Compound; Space group; Case; Theory; Remark; Electron affinity [eV]
ZnHgCdSe₃(010) surface; Cm; 10.5 Å film; hybrid DFT (HSE06); -; 4.25
ZnHgMg₂Te₄(112̄0) surface; P3m1; 6.7 Å film; hybrid DFT (HSE06); -; 3.34
ZnHgSSe(112̄0) surface; R3m; 6.0 Å film; DFT (r2SCAN); -; 4.19
SnAg₂BeS₄(100) surface; I4̄2m; 7.9 Å film; mBEEF; -; 4.62
Y₂SSeH₂(112̄0) surface; P3̄m1; 3.8 Å film; DFT-PBEsol; -; 4.22
AgCuSnTe3; P21/m; (010) surface, 4.3 Å film; DFT (r2SCAN); -; 4.47
TiBaS₄(001) surface; C2/c; 11.1 Å film; r²SCAN+D3(BJ); -; 3.90
Sc2PBi; R-3m; (11-20) surface, 3.8 Å film; r²SCAN+SOC; -; 3.96
Rb₃O₄F(110) surface; I4/mmm; 11.4 Å film; hybrid DFT (HSE06); doubtful; 3.79
ZnHgS₂(010) surface; Pna2₁; 4.0 Å film; r²SCAN+SOC; -; 3.76
SnHgS(010) surface; P2₁/m; 9.9 Å film; rMS-RPBEl; -; 3.86
Sb₂Te₅; -; neutral Sb antisite on the Te site (4-fold site) in a sheet, 35-atom cell; hybrid DFT (HSE06); -; 5.01
GeO; -; two-dimensional (2D) nanosheet; DFT (r2SCAN); -; 2.86
Nb₃TeCl₇; P3̄m1; two-dimensional (2D) nanosheet, 1 layer; DFT (LDA); doubtful; 4.91
Ag3AuSe2; R32; (10-10) surface, 8.4 Å film; hybrid DFT (HSE06); -; 4.67
Pb₂SrF₆(001) surface; Immm; 18.6 Å film; hybrid DFT (HSE06); -; 1.59
HgCdMgS₃; -; slab model of the (010) surface, about 8 Å thick ({100} on the underlying tetragonal axes), with Te for the outermost S; hybrid DFT (HSE06); -; 3.67
ZnHg₂S₃(010) surface; Cmc2₁; 3.5 Å film; HSEsol; -; 3.89
InB₂P₂As(112̄0) surface; P3m1; 5.2 Å film; SCAN+rVV10; -; 4.51
AlGa₂BAs₄(112̄0) surface; R3m; 7.7 Å film; hybrid DFT (HSE06); -; 3.98
Cd₂BaCs₂Se₄(010) surface; C2/m; 8.9 Å film; DFT-PBEsol; -; 2.81
AuLiP₂(010) surface; C2/m; 4.8 Å film; DFT (LDA); -; 3.53
RbNa2NiO2; I4/mmm; (100) surface, 4.6 Å film; HISS; doubtful: this k-mesh is coarse for a metal; 1.45
HfCu₂Tl₂Se₄(010) surface; C2/m; 7.7 Å film; HISS+SOC; -; 4.03
InHgCuTe₃(010) surface; Cm; 8.9 Å film; DFT (r2SCAN); -; 3.92
BeGeN2; -; (110) film, about 7 Å thick (on the ordered crystal's own axes), with Cd for the outermost Be; hybrid DFT (HSE06); -; 3.12
BiSrLi(100) surface; Pnma; 8.1 Å film; HSEsol; -; 3.22
Ba2InO3Br; P4/nmm; (100) surface, 10.6 Å film; DFT-PBEsol; -; 3.11
Rb₅H₃Cl₂(010) surface; C2/m; 8.7 Å film; DFT-PBEsol; doubtful: the cells may differ in a second way, such as a distortion that only some of them made, so their differences needn't come from the stated change; 0.79
InTiF5; Imm2; (010) surface, 8.9 Å film; DFT (r2SCAN); -; 5.23
WZn₂O₄(001) surface; C2/c; 8.7 Å film; WC; doubtful: the cells may differ in a second way, such as a distortion that only some of them made, so their differences needn't come from the stated change; 3.34
Ag₂RhF₈(001) surface; C2/m; 8.7 Å film; hybrid DFT (HSE06); doubtful; 7.57